Calculated properties

Formula & System & Functional & Remark & ⁹¹Zr anisotropic hyperfine coupling constant b (A∥ = a + 2b) [MHz] \\
\hline
monoclinic zirconia & lithium-on-zirconium substitution, charge -2, spin 1/2, about C1 symmetry, nucleus: Zr with 7 O at 2.03 to 2.25 Å, 2.17 Å from the atom with the most spin & HSE06 hybrid DFT & this charge is never the stable one; the isotropic part lacks core polarization & 0.73 \\